Simulation summary

| formula | case | method | calculated band gap [eV] | experimental value |
|---|---|---|---|---|
| 3R graphite (C) | sheared by +2.25% between the [11̄00] and [112̄0] axes | LDA (VWN) | 0.00 | unstrained C (diamond, Fd-3m): band gap 5.48 eV (0 K) |